1. TiO2 in I41/amd, anatase structure, in tension along [100], other stresses relaxed: DFT (r2SCAN) distance between the Ti-O neighbours that the load stretches most (at 0% tensile strain) 1.933 Å, distance between the Ti-O neighbours that the load stretches most (at 1% tensile strain) 1.947 Å, distance between the Ti-O neighbours that the load stretches most (at 2.5% tensile strain) 1.970 Å